DFT results

| formula | symmetry | case | theory | result |
|---|---|---|---|---|
| Bi3Sb2S2 | R-3m | - | r2SCAN+rVV10 | formation energy per atom -0.01 eV atom⁻¹ |
| Al6Ca2O11 | P4_2/mnm | (111) surface plane | DFT (r2SCAN) | surface energy 1.94 J/m^2 |
| BS | P-62c | - | r2SCAN+D4 | interlayer sliding barrier 0.04 meV Å⁻²; interlayer sliding barrier (at the harder gap if there are two) 0.04 meV Å⁻² |
| GaCo2Ge2 | P-3m1 | - | DFT (r2SCAN) | calculated band-gap energy 0.00 eV |
| In3TaS4 | I-43m | - | DFT (r2SCAN) | magnetization M 0.00 μB/atom |
| AlNbSb | P4/nmm | - | DFT (r2SCAN) | formation energy per atom -0.26 eV atom⁻¹ |
| AlGaNi8 | Amm2 | - | DFT (r2SCAN) | density 8.62 g/cc; decomposition energy (negative if stable) 11 meV per atom; cohesive energy E_c 4.64 eV atom⁻¹; DOS at E_F 0.63 per eV per atom |
| IrSbTe | Pmn21 | - | r2SCAN+rVV10 | atomic volume 23.0 Å³ per atom |